Within LAK + Boltzmann transport with a constant mean free path, Nb5B6 (Cmmm) (r2SCAN structure, axes a < c < b) (remark: the same calculation in r2SCAN missed its lab check) is found to have an apparent carrier density from the size of the mean Hall coefficient at 295 K of 2.18 ×10²² cm⁻³ and a Hall mobility at 295 K per nm of mean free path of 2.26 cm²/(V s).
Nb3B3C (Cmcm) (r2SCAN structure, axes c < a < b) was studied in LAK + Boltzmann transport with a constant mean free path (remark: the same calculation in r2SCAN missed its lab check; so anisotropic that a polycrystal's value can lie far from the mean), where its apparent carrier density from the size of the mean Hall coefficient at 295 K equals 1.35 ×10²² cm⁻³ and its Hall mobility at 295 K per nm of mean free path equals 2.75 cm²/(V s).
ZrCo$_2$Si$_2$ (#139) (DFT-r2SCAN optimised crystal structure) was studied in r²SCAN + Boltzmann transport with a constant mean free path (remark: this method missed its lab check; the bands' parts of the mean Hall coefficient nearly cancel, so unequal scattering could change even its sign), where its apparent carrier density from the size of the mean Hall coefficient at 295 K equals 24.8 ×10²² cm⁻³ and its Hall mobility at 295 K per nm of mean free path equals 0.196 cm²/(V s).
Within LAK + Boltzmann transport with a constant mean free path, Pt$_5$TlP (#123) (DFT-r2SCAN optimised crystal structure) (remark: the same calculation in r2SCAN missed its lab check) is found to have an apparent carrier density from the size of the mean Hall coefficient at 295 K of 1.12 ×10²² cm⁻³ and a Hall mobility at 295 K per nm of mean free path of 2.12 cm²/(V s).
Within r²SCAN with spin–orbit coupling + Boltzmann transport with a constant mean free path, LuPd$_2$Si$_2$ (#139) (DFT-r2SCAN optimised crystal structure) (remark: the same calculation in r2SCAN missed its lab check) is found to have an apparent carrier density from the size of the mean Hall coefficient at 295 K of 10.4 ×10²² cm⁻³ and a Hall mobility at 295 K per nm of mean free path of 0.543 cm²/(V s).
Within PBEsol + Boltzmann transport with a constant mean free path, ScHCl (R-3m) (r2SCAN structure) (remark: the same calculation in r2SCAN missed its lab check; without dispersion, so weakly bound layers or chains may lie too far apart; so anisotropic that a polycrystal's value can lie far from the mean; numerically unsure, as it hardly conducts in one direction) is found to have an apparent carrier density from the size of the mean Hall coefficient at 295 K of 0.135 ×10²² cm⁻³.
Within LAK + Boltzmann transport with a constant mean free path, D024 TiPt$_3$ (DFT-r2SCAN optimised crystal structure) (remark: the same calculation in r2SCAN missed its lab check) is found to have an apparent carrier density from the size of the mean Hall coefficient at 295 K of 0.168 ×10²² cm⁻³ and a Hall mobility at 295 K per nm of mean free path of 5.52 cm²/(V s).
Within LAK + Boltzmann transport with a constant mean free path, Sr$_3$Ge$_2$N$_2$ (#11) (geometry optimized at the r²SCAN level, axis convention b < a < c) (remark: the same calculation in r2SCAN missed its lab check; so anisotropic that a polycrystal's value can lie far from the mean; numerically unsure, as it hardly conducts in one direction) is found to have an apparent carrier density from the size of the mean Hall coefficient at 295 K of 1.99 ×10²² cm⁻³.
Within r²SCAN + Boltzmann transport with a constant mean free path, RhSn$_2$ (#64) (r2SCAN-optimized geometry with lattice parameters b < c < a) (remark: this method missed its lab check; so anisotropic that a polycrystal's value can lie far from the mean) is found to have an apparent carrier density from the size of the mean Hall coefficient at 295 K of 0.949 ×10²² cm⁻³ and a Hall mobility at 295 K per nm of mean free path of 2.98 cm²/(V s).
half-Heusler MgAuSn (F-43m) (r2SCAN structure) was studied in r²SCAN with spin–orbit coupling + Boltzmann transport with a constant mean free path (remark: the same calculation in r2SCAN missed its lab check), where its apparent carrier density from the size of the mean Hall coefficient at 295 K equals 2.43 ×10²² cm⁻³ and its Hall mobility at 295 K per nm of mean free path equals 2.03 cm²/(V s).
Within PBEsol + Boltzmann transport with a constant mean free path, YCo$_2$B$_2$ (#139) (DFT-r2SCAN optimised crystal structure) (remark: the same calculation in r2SCAN missed its lab check) is found to have an apparent carrier density from the size of the mean Hall coefficient at 295 K of 2.94 ×10²² cm⁻³ and a Hall mobility at 295 K per nm of mean free path of 1.49 cm²/(V s).
CsCl-type MgPd (#221) (DFT-r2SCAN optimised crystal structure) was studied in LAK + Boltzmann transport with a constant mean free path (remark: the same calculation in r2SCAN missed its lab check; the lattice has imaginary phonons at 295 K in one or more functionals), where its apparent carrier density from the size of the mean Hall coefficient at 295 K equals 11.2 ×10²² cm⁻³ and its Hall mobility at 295 K per nm of mean free path equals 0.680 cm²/(V s).
Within LAK + Boltzmann transport with a constant mean free path, La2Zn3Ge6 (Cmcm) (r2SCAN structure, axes c < a < b) (remark: the same calculation in r2SCAN missed its lab check; so anisotropic that a polycrystal's value can lie far from the mean) is found to have an apparent carrier density from the size of the mean Hall coefficient at 295 K of 0.530 ×10²² cm⁻³ and a Hall mobility at 295 K per nm of mean free path of 2.45 cm²/(V s).
YCoIn$_5$ (#123) (DFT-r2SCAN optimised crystal structure) was studied in PBEsol + Boltzmann transport with a constant mean free path (remark: the same calculation in r2SCAN missed its lab check), where its apparent carrier density from the size of the mean Hall coefficient at 295 K equals 5.65 ×10²² cm⁻³ and its Hall mobility at 295 K per nm of mean free path equals 0.597 cm²/(V s).
Within LAK + Boltzmann transport with a constant mean free path, Zr2PdSb3 (P-4m2) (r2SCAN structure) (remark: the same calculation in r2SCAN missed its lab check; so anisotropic that a polycrystal's value can lie far from the mean) is found to have an apparent carrier density from the size of the mean Hall coefficient at 295 K of 1.87 ×10²² cm⁻³ and a Hall mobility at 295 K per nm of mean free path of 1.65 cm²/(V s).
Re3N (P-6m2) (r2SCAN structure) was studied in r²SCAN + Boltzmann transport with a constant mean free path (remark: this method missed its lab check), where its apparent carrier density from the size of the mean Hall coefficient at 295 K equals 12.8 ×10²² cm⁻³ and its Hall mobility at 295 K per nm of mean free path equals 0.573 cm²/(V s).
Within LAK + Boltzmann transport with a constant mean free path, Sc2Au2Sn (P4/mbm) (r2SCAN structure) (remark: the same calculation in r2SCAN missed its lab check; so anisotropic that a polycrystal's value can lie far from the mean) is found to have an apparent carrier density from the size of the mean Hall coefficient at 295 K of 2.88 ×10²² cm⁻³ and a Hall mobility at 295 K per nm of mean free path of 1.16 cm²/(V s).
Within HSE06 + Boltzmann transport with a constant mean free path, Ca$_2$Ag$_7$ (#63) (geometry optimized at the r²SCAN level, axis convention b < a < c) (remark: the same calculation in r2SCAN missed its lab check) is found to have an apparent carrier density from the size of the mean Hall coefficient at 295 K of 2.02 ×10²² cm⁻³ and a Hall mobility at 295 K per nm of mean free path of 1.91 cm²/(V s).
Pt$_5$TlAs (#123) (DFT-r2SCAN optimised crystal structure) was studied in PBEsol + Boltzmann transport with a constant mean free path (remark: the same calculation in r2SCAN missed its lab check), where its apparent carrier density from the size of the mean Hall coefficient at 295 K equals 1.10 ×10²² cm⁻³ and its Hall mobility at 295 K per nm of mean free path equals 1.59 cm²/(V s).
ScPt2In (Fm-3m) (r2SCAN structure) was studied in r²SCAN + Boltzmann transport with a constant mean free path (remark: this method missed its lab check; the lattice has imaginary phonons at 295 K in one or more functionals; the bands' parts of the mean Hall coefficient nearly cancel, so unequal scattering could change even its sign), where its apparent carrier density from the size of the mean Hall coefficient at 295 K equals 16.2 ×10²² cm⁻³ and its Hall mobility at 295 K per nm of mean free path equals 0.400 cm²/(V s).
Within HSE06 + Boltzmann transport with a constant mean free path, V$_8$N (#136) (DFT-r2SCAN optimised crystal structure) (remark: the same calculation in r2SCAN missed its lab check; so anisotropic that a polycrystal's value can lie far from the mean) is found to have an apparent carrier density from the size of the mean Hall coefficient at 295 K of 3.65 ×10²² cm⁻³ and a Hall mobility at 295 K per nm of mean free path of 1.72 cm²/(V s).
Within HSE06 + Boltzmann transport with a constant mean free path, V$_3$Zn$_2$N (#213) (DFT-r2SCAN optimised crystal structure) (remark: the same calculation in r2SCAN missed its lab check; this method found a gap on its coarse mesh, which may be false) is found to have an apparent carrier density from the size of the mean Hall coefficient at 295 K of 0.190 ×10²² cm⁻³ and a Hall mobility at 295 K per nm of mean free path of 6.23 cm²/(V s).
cubic Laves phase YRh$_2$ (DFT-r2SCAN optimised crystal structure) was studied in r²SCAN + Boltzmann transport with a constant mean free path (remark: this method missed its lab check), where its apparent carrier density from the size of the mean Hall coefficient at 295 K equals 2.69 ×10²² cm⁻³ and its Hall mobility at 295 K per nm of mean free path equals 1.42 cm²/(V s).
MgCu2-type YNi$_2$ (DFT-r2SCAN optimised crystal structure) was studied in LAK + Boltzmann transport with a constant mean free path (remark: the same calculation in r2SCAN missed its lab check; the mean Hall coefficient's sign depends on the scattering that is assumed), where its apparent carrier density from the size of the mean Hall coefficient at 295 K equals 3.39 ×10²² cm⁻³ and its Hall mobility at 295 K per nm of mean free path equals 0.832 cm²/(V s).